Computed values

Cu₈Pt₂Rh in C2/m, No. 12 was studied in r2SCAN meta-GGA, where its mean net atomic charge of Rh from Bader analysis equals -0.39 e, its mean net atomic charge of Pt from Bader analysis equals -0.55 e and its mean net atomic charge of Cu from Bader analysis equals 0.19 e.